First-principles data

## MgPb3Se2Te2 [Cmm2]
r2SCAN0 results
remark: doubtful
refractive index at 193 nm: 1.090

## AuZn5 [#189]
DFT (PBEsol) results
remark: doubtful: two programs disagree under PBEsol
refractive index at 193 nm: 0.518

## Cs4Ge2Cl4IBr3 [Amm2]
HSE06 hybrid DFT results
refractive index at 193 nm: 1.598

## MgHg5SeTe5 [#156], uniaxial strain ∥ [1-100]: -1.5%
DFT (PBEsol) results
refractive index at 193 nm: 1.313
extinction coefficient at 193 nm: 2.115

## Ga3Al3N4As2 [P3m1], on the lattice of Ga3Al3N4P2
DFT (PBEsol) results
refractive index at 193 nm: 2.261
extinction coefficient at 193 nm: 2.047

## TaW4Mo5 [#123]
r2SCAN meta-GGA results
refractive index at 193 nm: 1.095

## CsMgIrCl6 [#149]
DFT (PBEsol) results
refractive index at 193 nm: 1.709
extinction coefficient at 193 nm: 0.941
long-wavelength refractive index (mean over directions): 1.746
birefringence (extraordinary less ordinary index): -0.140

## Cd5Se4Te [#139]
TASK results
remark: doubtful
refractive index at 193 nm: 1.441

## Sr2HfPtO6 [#225], at 10 gigapascals
r2SCAN meta-GGA results
remark: doubtful: two programs disagree under PBEsol
refractive index at 193 nm: 2.390
extinction coefficient at 193 nm: 1.093

## Sr2SH2 [#164]
SG4 results
refractive index at 193 nm: 2.094
extinction coefficient at 193 nm: 1.442
long-wavelength refractive index (mean over directions): 2.071
birefringence (extraordinary less ordinary index): 0.007

## Yb2FeH6 [Fm-3m]
DFT (PBEsol) results
refractive index at 193 nm: 1.974
extinction coefficient at 193 nm: 1.219
long-wavelength refractive index (mean over directions): 2.256
birefringence (extraordinary less ordinary index): 0.000

## Be6CdHgSe8 [#216]
DFT (PBEsol) results
refractive index at 193 nm: 2.386
extinction coefficient at 193 nm: 2.535
long-wavelength refractive index (mean over directions): 2.657
birefringence (extraordinary less ordinary index): 0.000

## Pt4Cu2InGa [#139]
DFT (PBEsol) results
remark: doubtful: two programs disagree under PBEsol
refractive index at 193 nm: 1.746

## Au6InSn [#65], +2.25% shear, axes [100] and [010]
DFT (PBEsol) results
remark: doubtful: two programs disagree under PBEsol
refractive index at 193 nm: 1.101

## Au4CdHgBr8 [#38]
DFT (PBEsol) results
remark: doubtful: it relaxed to a cell whose proportions differ from the given one's by over 8%
refractive index at 193 nm: 1.731
extinction coefficient at 193 nm: 1.211
long-wavelength refractive index (mean over directions): 2.264

## SnCdSSe [#10], -2.4% isotropic strain within the (001) plane
r2SCAN meta-GGA results
refractive index at 193 nm: 1.128
extinction coefficient at 193 nm: 1.916